Simulation summary

r²SCAN run on AuGeSb (P213, cubic), on the lattice of AuSnSb finished: near-Fermi-level density of states (DOS, window half-width ≈ 0.4 eV) = 0.440 states/eV per atom
vdW-DF-cx run on AlGa3N3As (Pm, monoclinic) (remark: doubtful: it includes the strain energy of another functional's geometry) finished: formation enthalpy = -0.47 eV atom⁻¹